DFT results

HSE06 on r2SCAN geometries gives an O atom (bonded to 1 In, 1 Ga and 2 Zn; 3.91 Å from the defect) at an O vacancy holding one H (charge -1; as H on metal; the missing O was bonded to 2 In and 1 Ga; nearest metals In at 1.9 Å, Ga at 1.9 Å, In at 2.1 Å, Zn at 3.9 Å and Zn at 3.9 Å) in low-density amorphous InGaZnO4 (5.53 g/cm³) (remark: such values missed their lab check; a learned potential made the glass; metals trap two of the electrons, and in HSE06 such forms are almost never as stable as charge +1; the sign means little, as η is near 1) a ¹⁷O quadrupolar coupling constant C_Q of -3.10 MHz.